tetragonal CsLiZnTe2 (I-4m2, No. 119) by WC → C13 14.15 GPa, C33 32.73 GPa, C44 15.23 GPa, ν (Hill average) 0.233, aggregate compressional wave velocity V_P 2.908 km/s, transverse elastic wave velocity in the polycrystal 1.715 km/s
wurtzite BeTe by r2SCAN → C13 21.37 GPa, C33 140.2 GPa, C44 35.06 GPa, ν (Hill average) 0.213, aggregate compressional wave velocity V_P 4.814 km/s, transverse elastic wave velocity in the polycrystal 2.907 km/s
YOI (R-3m) by rev-vdW-DF2 → C13 12.04 GPa, C33 45.76 GPa, C44 9.51 GPa, ν (Hill average) 0.271
tetragonal ScIn2AlN4 (P4/mmm, No. 123) by PBEsol → C13 136.8 GPa, C33 324.0 GPa, C44 148.3 GPa, ν (Hill average) 0.242, aggregate compressional wave velocity V_P 7.517 km/s, transverse elastic wave velocity in the polycrystal 4.388 km/s
HfNbAg (I4mm) by r2SCAN → C13 101.1 GPa, C33 195.4 GPa, C44 45.88 GPa, ν (Hill average) 0.384, aggregate compressional wave velocity V_P 3.968 km/s, transverse elastic wave velocity in the polycrystal 1.723 km/s
tetragonal Co8Ni (I4/mmm, No. 139) by r2SCAN → C13 172.5 GPa, C33 285.4 GPa, C44 155.0 GPa, largest on-site spin moment 1.934 μB, ν (Hill average) 0.287, aggregate compressional wave velocity V_P 6.152 km/s
tetragonal AuPbTeF (P4/nmm, No. 129) by r2SCAN → C13 51.04 GPa, C33 70.38 GPa, C44 22.03 GPa, ν (Hill average) 0.352, aggregate compressional wave velocity V_P 2.951 km/s, transverse elastic wave velocity in the polycrystal 1.411 km/s
tetragonal BiSbO4 (I41/amd, No. 141) by PBEsol → C13 87.40 GPa, C33 245.6 GPa, C44 35.12 GPa, ν (Hill average) 0.365, aggregate compressional wave velocity V_P 4.837 km/s, transverse elastic wave velocity in the polycrystal 2.232 km/s
rhombohedral Cs4CdAs2 (R-3m, No. 166) by PBEsol → C13 6.16 GPa, C33 29.13 GPa, C44 3.73 GPa, ν (Hill average) 0.308, aggregate compressional wave velocity V_P 2.220 km/s, transverse elastic wave velocity in the polycrystal 1.170 km/s
LaRuVSi2 (I-4m2) by r2SCAN → C13 90.55 GPa, C33 164.5 GPa, C44 67.07 GPa, largest on-site spin moment 1.217 μB, ν (Hill average) 0.301, aggregate compressional wave velocity V_P 5.344 km/s
hexagonal LiBa2AgP2 (P-6m2, No. 187) by r2SCAN → C13 26.65 GPa, C33 76.78 GPa, C44 31.99 GPa, ν (Hill average) 0.219, aggregate compressional wave velocity V_P 4.416 km/s, transverse elastic wave velocity in the polycrystal 2.648 km/s
rhombohedral BaPdLiGa (R3m, No. 160) by r2SCAN → C13 20.19 GPa, C33 57.15 GPa, C44 6.20 GPa, ν (Hill average) 0.364, aggregate compressional wave velocity V_P 3.301 km/s, transverse elastic wave velocity in the polycrystal 1.529 km/s
NbCu2 (I4/mmm), on the lattice of MoCu2 by r2SCAN → C13 181.8 GPa, C33 277.1 GPa, C44 125.6 GPa, ν (Hill average) 0.359, aggregate compressional wave velocity V_P 5.732 km/s, transverse elastic wave velocity in the polycrystal 2.691 km/s
Fe4AuGeC2 (P-6m2) by PBEsol → C13 167.9 GPa, C33 291.6 GPa, C44 52.89 GPa, largest on-site spin moment 1.514 μB, ν (Hill average) 0.370, aggregate compressional wave velocity V_P 5.440 km/s
rhombohedral LaTlS2 (R-3m, No. 166) by PBEsol → C13 32.58 GPa, C33 63.84 GPa, C44 25.80 GPa, ν (Hill average) 0.285, aggregate compressional wave velocity V_P 3.562 km/s, transverse elastic wave velocity in the polycrystal 1.952 km/s
cubic VCo2Sn (Fm-3m, No. 225) by HSE12s (remark: doubtful: the cell isn't fully relaxed) → C13 78.96 GPa, C33 139.8 GPa, C44 86.72 GPa, largest on-site spin moment 2.334 μB, ν (Hill average) 0.250, aggregate compressional wave velocity V_P 5.221 km/s